DFT results

Ba3Pd2Zn9 (space group Immm); DFT-r2SCAN; ΔH_f: -0.29 eV per atom
Na2LiAuSe2 (space group Ibam); DFT-r2SCAN; ΔH_f: -1.03 eV per atom
AuGaTe2 (space group Pna21); r2SCAN+rVV10; ΔH_f: -0.22 eV per atom
K2CuF4 (space group I4/mmm); DFT-r2SCAN; ΔH_f: -2.54 eV per atom
Tl2Te2Se3 (space group C2/m); r2SCAN+rVV10; ΔH_f: -0.16 eV per atom
Pd3Au2 (space group P21/m); DFT-r2SCAN; ΔH_f: -0.06 eV per atom
YVSbO6 (space group Cc); r2SCAN+U; ΔH_f: -2.62 eV per atom
Y3AsS2 (space group P-3m1); DFT-r2SCAN; ΔH_f: -2.13 eV per atom
Gd4NiO4Se4 (space group C2/m); DFT-r2SCAN; ΔH_f: -2.54 eV per atom
La3Ni4Ga7 (space group C2/m); DFT-r2SCAN; ΔH_f: -0.56 eV per atom
CaAg2ZnF8 (space group P-1); DFT-r2SCAN; ΔH_f: -2.32 eV per atom
Ru3CuAl4 (space group Pmmm); DFT-r2SCAN; ΔH_f: -0.69 eV per atom